Within rev-vdW-DF2//r2SCAN+rVV10, the reaction Zr-O-H* + Zr(NMe2)4 → Zr-O-Zr(NMe2)3* + HNMe2 (next cycle's ligand exchange; following O-H* + ZrCl4 → O-ZrCl3* + HCl and then O-ZrCl3* + H2O → O-ZrCl2(OH)* + HCl and then O-ZrCl2(OH)* + H2O → O-ZrCl(OH)2* + HCl and then O-ZrCl(OH)2* + H2O → O-Zr(OH)3* + HCl; the grafted Zr is bonded to one O and one OH of the surface) on α-cristobalite SiO₂(101) with a single-silanol density of 4.9 nm⁻² (A_cell = 1.63 nm²) (remark: r2SCAN+rVV10 missed its lab check on barriers) is found to have an activation barrier (from the adsorbed state) of 0.09 eV, a transition-state energy (relative to the separated reactants) of -1.76 eV, a reverse barrier (from the adsorbed products) of 0.96 eV and an overall barrier (largest rise from any state to a later one, desorption included) of 1.28 eV.

Within HSE06-D3(BJ)//r2SCAN+rVV10, the etch step (*Ge)(*GeF)2GeF + H2O(g) → (*Ge)(*GeF)2Ge(OH) + HF(g) (H2O replacing F) on F/Ge(110) at a coverage of one F on every top-layer Ge atom (A_cell = 1.36 nm²) (remark: r2SCAN+rVV10 missed its lab check on barriers) is found to have an activation barrier (from the adsorbed state) of 0.49 eV, a transition-state energy (relative to the separated reactants) of 0.01 eV, a reverse barrier (from an intermediate) of 0.15 eV and an overall barrier (largest rise from any state to a later one, desorption included) of 0.49 eV.